Simulation summary

Q: What does PET-OMat-S+D3(BJ) (machine-learned potential) give for Zn$_6$P$_3$BrCl$_2$ (P31m, No. 157) (remark: doubtful: the cell is unstable against strain in DFT)?
A: The compression modulus is 37 GPa.

Task: estimate the PBEsol result for ordered ZnGe$_{0.5}$Si$_{0.5}$N$_2$ (Pc, No. 7).
Answer: compression modulus 194 GPa

Task: estimate the PET-OMat-S (machine-learned potential) result for Ti$_3$ScN$_4$ (R$\bar{3}$m, No. 166).
Answer: compression modulus 252 GPa

Q: What does MACE-MPA-0 (machine-learned potential) give for CuCo$_3$ (Pm$\bar{3}$m, No. 221)?
A: The compression modulus is 185 GPa.